Computed values

Q: What does r²SCAN+rVV10 give for hexagonal Co3Nb2Ru [P6_3/mmc]?
A: The average DOS within approximately ±0.4 eV of the Fermi level is 1.143 states/eV per atom, the spin polarization ratio near the Fermi energy is -14.30 % and the highest spin magnetic moment among all atomic sites is 1.593 μ_B.

Q: What does HSE03 give for the orthorhombic ordered In0.4Ga0.6As0.2Sb0.8 (100) surface [Imm2] (4.4 Å thick film)?
A: The calculated band-gap energy is 1.20 eV.

Task: estimate the PBEsol result for Li_{Zn} in triclinic Ga2SSe3Zn [P1] (on 1 of 5 sublattice sites).
Answer: substitution energy 0.25 eV

Q: What does r2SCAN give for the (010) surface of YCuSTe [P21/c] (11.0 Å film)?
A: The surface energy per unit area is 0.83 J/m^2.

Q: What does N12 give for V_{Te} (q = 0) (3-fold site) in triclinic Ba2Cl2NiO10Te4 [P-1] (38 atoms per supercell, pure elements as reference) (remark: doubtful: it includes the strain energy of another functional's geometry)?
A: The E_form is 5.75 eV.

Q: What does PET-OMat-S (machine-learned potential) give for V_{Rh} (q = 0) (4-fold site) in hexagonal LaRh6SbSi3 [P-6m2] (33 atoms per supercell, pure elements as reference)?
A: The E_form is 1.08 eV.

Q: What does PBEsol+D3(BJ) give for the (001) surface of β-CsBiS2 [P21/c] (3.6 Å film)?
A: The calculated smallest direct gap is 2.132 eV.
Measurements on bulk CsBiS2 (β, CsSbS2 type, P21/c) find a band gap of 1.43 eV.

Q: What does HSE06 give for monoclinic Cd3S2Se2Te2Zn3 [Pm] (remark: doubtful: it includes the strain energy of another functional's geometry)?
A: The ΔH_mix relative to Cd3Zn3S2Se4 (Pm) and Cd3Zn3S2Te4 (Pm) is 0.859 meV/atom.

Task: estimate the PBEsol result for LaCu2P2 [Fmmm].
Answer: average DOS within approximately ±0.4 eV of the Fermi level 0.359 states/eV per atom

Task: estimate the PBEsol result for tetragonal FeZr3 [P4/mmm].
Answer: B0 113 GPa

Q: What does HSE06 give for the (001) surface of ZrPtSi2 [Cmcm] (5.9 Å film)?
A: The calculated band-gap energy is 0.00 eV.

Q: What does PBEsol give for orthorhombic LaRh2Zn5 [Immm] (remark: without LO-TO splitting)?
A: The highest Γ-point phonon frequency is 260 cm⁻¹.

Task: estimate the MACE-MPA-0 (machine-learned potential) result for Fe substituting for Ru in YRuGa5 [P4/mmm] (1 in 4).
Answer: substitution energy 0.78 eV

Q: What does r2SCAN give for the rhombohedral La2LiO6Ta (11-20) surface [R-3] (5.7 Å thick film)?
A: The calculated smallest direct gap is 4.246 eV.

Q: What does HSE06 give for Si_{Ir} in cubic IrNb3 [Pm-3n] (dopant: Si, 25%)?
A: The average DOS within approximately ±0.4 eV of the Fermi level is 0.607 states/eV per atom.

Task: estimate the PET-OMAD-S (machine-learned potential) result for monoclinic ordered Cd0.2Hg0.4Zn0.4Te [C2].
Answer: B0 43 GPa

Q: What does PBEsol give for Ta substituting for Zr in Hf3Zr3VBi2 [P31m] (1 in 9) (remark: doubtful: the cells may differ in a second way, such as a distortion that only some of them made, so their differences needn't come from the stated change)?
A: The average DOS within approximately ±0.4 eV of the Fermi level is 0.792 states/eV per atom.

Q: What does HSE03 give for the (100) surface of Ga3Al2As5 [I-4m2] (8.0 Å film)?
A: The conduction band minimum below the vacuum level is 3.89 eV.

Q: What does PBEsol give for V_{Ir} (q = 0) in tetragonal GaIrY2 [P4/mmm] (32 atoms per supercell)?
A: The average DOS within approximately ±0.4 eV of the Fermi level is 0.531 states/eV per atom.

Task: estimate the PBEsol result for vanadium substituting for nickel in rhombohedral NiO [R-3m] (on 1 of 26 sublattice sites).
Answer: lattice parameter a 2.925 angstrom, cell parameter along the c axis 7.118 angstrom, mean distance between the dopant and its 6 nearest neighbours 2.030 angstrom and per-atom volume change ΔV/V0 0.572 %

Q: What does PBEsol give for V_{Cl} (q = 0) (site 1 of 2) in rhombohedral Cl6In2RbY [R3] (30 atoms per supercell)?
A: The calculated widest band gap in the vicinity of the Fermi level is 2.202 eV and the calculated energy gap between occupied and unoccupied states is 0.377 eV.

Q: What does vdW-DF3-opt2 give for a neutral Ti vacancy (next to 1 Ge and 4 Si) in Ti2V2GeSi [P4mm] (24-atom cell)?
A: The average DOS within approximately ±0.4 eV of the Fermi level is 0.742 states/eV per atom.

Q: What does r2SCAN give for Mg2Al3GaTe8 [C2]?
A: The conduction-band effective mass is 0.45 mₑ.

Q: What does MACE-MPA-0 (machine-learned potential) give for Sc4FeGa3 [P4/mmm]?
A: The modulus of rigidity (Hill average) is 39.38 GPa, the VRH Young's modulus is 102.5 GPa, the single-crystal elastic constant C11 is 122.0 GPa, the single-crystal elastic constant C12 is 60.74 GPa, the single-crystal elastic constant C13 is 75.39 GPa and the single-crystal elastic constant C33 is 108.6 GPa.